Q: What does r²SCAN+rVV10 with HSE06 band edges give for the Sc2C(10-10) [P-3m1]/Bi4Ge3O12(110) [I-43d] contact (remark: this method failed a lab check: a barrier's change between two metals on one substrate)?
A: The Schottky barrier height for electrons is 1.53 eV and the Schottky barrier height for holes is 3.05 eV.